DFT results

TaNi₄Al₅ (space group P4/mmm)
functional: PBEsol
density of states within about 0.2 eV of the Fermi energy: 0.384 states/eV per atom
Hill-averaged shear modulus GH: 87.32 GPa
polycrystalline Young's modulus (Hill): 224.0 GPa
elastic stiffness constant C11: 268.9 GPa
elastic stiffness constant C12: 114.8 GPa
elastic stiffness constant C13: 140.6 GPa

MgZn₆Se₅Te₂ (space group R3m), neutral Se-site vacancy (V_Se) (site 4 of 5), cell size N_atoms = 42
functional: r²SCAN
theoretical maximum gap around the Fermi energy: 0.968 eV
theoretical E_gap (HOMO-LUMO): 0.968 eV

Zr₂Sn (100) surface (space group Pnma), 5.9 Å thin film
functional: HISS
work function: 3.86 eV

Ir2Rh (space group I4/mmm)
functional: MACE-MPA-0 (machine-learned potential)
volume per atom: 14.3 Å³/atom